Calculated properties

FeCoPt6Ni6 (space group Cm, #8) was studied in DFT (PBEsol), where its lattice parameter a equals 29.42 Å, its lattice parameter b equals 2.659 Å, its c-axis lattice parameter equals 4.588 Å, its crystallographic density D_x equals 15.17 g/cc, its mean distance to the closest neighbouring atom equals 2.501 Å and its lattice parameter β (conventional cell) equals 92.81 deg.